Calculated properties

Within PBEsol, BiGaO3 in R3c (-0.75% biaxial strain in the (0001) plane) is found to have a hole mass (harmonic mean over directions) of 1.532 m_e, an energy relative to the unstrained cell of 1.667 meV/atom and a mean in-plane stress, positive in tension of -2.652 GPa.
HfSiC2 in P63mc was studied in PBE, where its hole mass (harmonic mean over directions) equals 0.414 m_e.
A 2D sheet of SnCdSe2 was studied in r2SCAN+D3(BJ), where its hole mass (harmonic mean over directions) equals 0.671 m_e.
Within PBEsol, lanthanum lutetium oxide in No. 167 (at 12 GPa) is found to have a hole mass (harmonic mean over directions) of 0.934 m_e.
YSc2In2N5 in No. 38 was studied in r2SCAN (remark: doubtful), where its hole mass (harmonic mean over directions) equals 0.383 m_e.
MgSiF6 in P4/mmm was studied in PBEsol, where its hole mass (harmonic mean over directions) equals 2.456 m_e.
ScGe2TaO6 in No. 225 was studied in PBEsol (remark: doubtful), where its hole mass (harmonic mean over directions) equals 1.556 m_e.
Tl2Y2S3O in Pm (on the lattice of K2Y2S3O) was studied in r2SCAN, where its hole mass (harmonic mean over directions) equals 0.459 m_e.
Within PBE, ordered GaP0.25As0.75 in No. 38 is found to have a hole mass (harmonic mean over directions) of 0.076 m_e.
Y2OTe2 in No. 187 was studied in PBE, where its hole mass (harmonic mean over directions) equals 0.565 m_e, its shear modulus (Hill average) equals 21.05 GPa, its Young's modulus (Hill average) equals 56.43 GPa, its elastic constant C11 equals 96.71 GPa and its elastic constant C12 equals 50.56 GPa.
GaYN2 in No. 8 was studied in PBEsol, where its hole mass (harmonic mean over directions) equals 1.773 m_e.
CdSnGa4O8 in No. 216 was studied in LDA, where its hole mass (harmonic mean over directions) equals 1.038 m_e.
KBiHf2O6 in No. 12 was studied in PBE, where its hole mass (harmonic mean over directions) equals 0.717 m_e.
Within r2SCAN+D3(BJ), tungsten triselenide in No. 130 (-1.5% biaxial strain in the (001) plane) is found to have a hole mass (harmonic mean over directions) of 1.237 m_e, an energy relative to the unstrained cell of 6.190 meV/atom and a mean in-plane stress, positive in tension of -2.294 GPa.
titanium orthosilicate in No. 3 was studied in PBEsol (remark: doubtful), where its hole mass (harmonic mean over directions) equals 2.161 m_e.
Within PBE, ordered ZnS0.25Se0.5Te0.25 in No. 156 (+2.4% biaxial strain in the (0001) plane) is found to have a hole mass (harmonic mean over directions) of 0.252 m_e.
ordered Sn0.5Si0.5Se2 in No. 3 was studied in PBE, where its hole mass (harmonic mean over directions) equals 1.034 m_e.
Within LDA, magnesium orthogermanate in No. 164 is found to have a hole mass (harmonic mean over directions) of 4.602 m_e.
ZrSn3S8 in No. 166 (+0.75% biaxial strain in the (0001) plane) was studied in PBEsol, where its hole mass (harmonic mean over directions) equals 0.993 m_e.
Within LDA, Ga4Al3As7 in Cm (-2.4% biaxial strain in the (100) plane) is found to have a hole mass (harmonic mean over directions) of 0.169 m_e, an energy relative to the unstrained cell of 13.34 meV/atom and a mean in-plane stress, positive in tension of -4.099 GPa.
Within PBEsol, aluminium trifluoride in No. 221 (+2% biaxial strain in the (001) plane) (remark: doubtful) is found to have a hole mass (harmonic mean over directions) of 2.343 m_e.
ordered Zr0.5Ti0.5Cl4 in No. 3 (+0.5% biaxial strain in the (001) plane) was studied in r2SCAN+D3(BJ) (remark: doubtful), where its hole mass (harmonic mean over directions) equals 1.908 m_e.
Cs2Pb2Cl3IBr2 in Pmm2 was studied in PBEsol, where its hole mass (harmonic mean over directions) equals 0.199 m_e.
ordered PbS0.25Se0.75 in No. 25 was studied in rev-vdW-DF2 (remark: doubtful), where its hole mass (harmonic mean over directions) equals 0.122 m_e.